Crystal & System & Theory & Remark & Arrhenius activation energy of the reaction from the adsorbed state at 400 °C [eV] & log10 k_fwd (k_fwd in s⁻¹, adsorbed reactant) at 400 °C & log10 of the reactive sticking probability at 400 °C \\
\hline
bare amorphous HfO2 surface & reaction [C2H6N]* + MoO2Cl2 → Cl* + [C2H6N]MoO2Cl at a full inhibitor layer of (dimethylamino)trimethylsilane (bound by SiMe3(NMe2) → SiC3H9* + C2H6N*; 0.8 per nm²), surface cell area 1.19 nm², p = 10 Pa & transition-state theory on rev-vdW-DF2//r2SCAN+rVV10 & not checked against measurements; from a constrained structure, not a true saddle; one patch of a glass that a learned potential made; with estimated vibrations & 1.27 & 3.7 & -5.0 \\